- 4H-SiC, Cl_C–O_i, 4H polytype, charge -1, on the C site with 4 Si at 1.89 Å: DFT (r2SCAN) (remark: such values missed their lab check; the frozen core may make Si's shifts 10 to 20% too large) mean initial-state Si 2p binding energy shift of 2 atoms at 1.8 Å from the defect centre, relative to the pristine crystal 0.26 eV, initial-state Si 2p core-level binding energy shift relative to the pristine crystal for an atom 2.6 Å from the defect center 0.40 eV, initial-state Si 2p core-level binding energy shift relative to the pristine crystal for an atom 2.9 Å from the defect center -0.06 eV, initial-state Si 2p core-level binding energy shift relative to the pristine crystal for an atom 3.0 Å from the defect center -0.18 eV, initial-state Si 2p core-level binding energy shift relative to the pristine crystal for an atom 3.1 Å from the defect center -0.98 eV, mean initial-state Si 2p binding energy shift of 2 atoms at 4.5 Å from the defect centre, relative to the pristine crystal -0.57 eV